* Ru2Co3Si10 [R-3m, rhombohedral], at p = 5 GPa: DFT-r2SCAN relative volume change -2.417 %
* ScCo2C [P6_222, hexagonal], at p = 2.5 GPa: DFT-r2SCAN relative volume change -1.173 %
* SrCaMgAl7 [P-4m2, tetragonal], at p = 8 GPa: DFT-r2SCAN relative volume change -10.77 %
* ordered Sn0.5625Si0.4375 [P3m1, trigonal], at p = 4 GPa: DFT-r2SCAN relative volume change -6.014 %
* NiBiNO [P4/nmm, tetragonal], at p = 6 GPa: DFT-r2SCAN relative volume change -4.864 %
* AgCuIn [P-6m2], at 9 GPa: DFT-r2SCAN relative volume change -7.237 %
* In5Ga2As2Sb5 [R3m, rhombohedral], at p = 3 GPa: DFT-r2SCAN relative volume change -5.255 %
* PtNi3Si2 [P-6m2], at 4.5 GPa: DFT-r2SCAN relative volume change -1.965 %
* TiReS4 [P-3m1, trigonal], at p = 3 GPa: rev-vdW-DF2 relative volume change -6.219 %
* TiMoTaC3 [P3m1, trigonal], at p = 16 GPa: DFT-r2SCAN relative volume change -4.559 %
* Al3P2As [P3m1, trigonal], at p = 4 GPa: DFT-PBEsol relative volume change -4.365 %
* C8H12O4 [P-1, triclinic], at p = 2 GPa: r²SCAN+D3(BJ) (remark: doubtful: two programs disagree under rVV10) relative volume change -8.497 %